{"compound": "Zr4InC2Bi", "space_group": "P-6m2", "method": "r2SCAN", "minimum Zr–C interatomic distance [Å]": 2.32, "minimum Zr–Bi interatomic distance [Å]": 3.14, "minimum Zr–In interatomic distance [Å]": 3.18}